DFT results

crystal & symmetry & system & theory & remark & result \\
\hline
Cs2 Hg1 Sn1 Te4 & No. 121 & - & SG4 & - & hole effective mass m$_{h}$* harmonically averaged over directions 0.535 m0 \\
MgHfNi$_{2}$Bi$_{2}$ & I$\bar{4}$2d, tetragonal & - & MS1 & doubtful: so small a gap may close between the k-points & calculated E$_{g}$ 0.05 eV \\
ZrNbCAs & P$\bar{3}$m1, trigonal & - & DFT (r2SCAN) & - & volume 15.3 A^3/atom \\
LaScNi$_{2}$Sn$_{2}$ & C2/m, monoclinic & neutral vacancy on the Ni sublattice, 24-atom supercell, elemental reference states & DFT (r2SCAN) & - & formation energy 1.01 eV \\
Ga$_{6}$P$_{4}$AsSb & P3m1, trigonal & Ge atom occupying a P lattice site (site 4 of 4), 1 out of 16 & DFT (r2SCAN) & - & calculated energy separation between the highest filled and lowest empty states 0.000 eV \\
CuPtSb & Cmce, orthorhombic & (001) slab, 9.7 Å thick layer & HISS & - & density of electronic states g(E) within roughly 0.2 eV on either side of the Fermi level 0.352 states/eV per atom \\
CrSeBr & P3m1 & - & r²SCAN+rVV10 & - & frequency of the lowest Γ-point optical mode (negative values denote imaginary frequencies) 124.7 1/cm \\
PbTi2O5 & Pmmn & - & HSE12s & - & calculated lowest direct band-gap energy E$_{dir}$ 4.438 eV \\
Mg$_{2}$Zn$_{5}$Te$_{7}$ & Imm2, orthorhombic & neutral Mg-on-Te antisite defect (site 4 of 4), 28-atom supercell, elemental reference states & DFT (r2SCAN) & - & formation energy 3.59 eV \\
Hg$_{5}$ZnS$_{3}$Se$_{3}$ & P3m1, trigonal & Sb atom occupying a Se lattice site (site 1 of 3), 1 out of 9 & GAM & - & substitution energy E$_{sub}$ 1.18 eV \\
Ba$_{3}$YSb$_{3}$ & C2/c, monoclinic & neutral vacancy on the Sb sublattice (next to 2 Y), 28-site supercell & DFT (r2SCAN) & - & largest displacement magnitude among host-lattice atoms 0.225 Å \\
Zn$_{3}$Al$_{2}$Zr$_{3}$N$_{8}$ & Cm, monoclinic & P atom occupying a N lattice site (site 5 of 6), 1 out of 16 & DFT (PBEsol) & - & substitution energy E$_{sub}$ 0.80 eV \\
SiSn & Pmm2, orthorhombic & C atom occupying a Sn lattice site (site 4 of 6), 4.17% C doping & DFT (r2SCAN) & - & unit-cell edge length a 4.172 Å; length of lattice vector b 4.208 Å; lattice parameter c 17.89 Å; ⟨d$_{NN}$⟩ (dopant site, 4-fold coordination) 2.258 Å; per-atom volume change ΔV/V$_{0}$ -3.132 % \\
cubic barium stannate & - & Lu atom occupying a Sn lattice site, 1 out of 8 & vdW-DF-cx & doubtful: it includes the strain energy of another functional's geometry & substitution energy E$_{sub}$ -3.96 eV \\
BaPdP & P$\bar{6}$m2, hexagonal & (11$\bar{2}$0) slab, 10.4 Å thick layer & optB88-vdW & - & density of electronic states g(E) within roughly 0.2 eV on either side of the Fermi level 0.777 states/eV per atom \\
Al5S8 & F-43m & P substituting for S (3-fold site), 1 in 32 & DFT (PBEsol) & - & substitution energy E$_{sub}$ 0.60 eV \\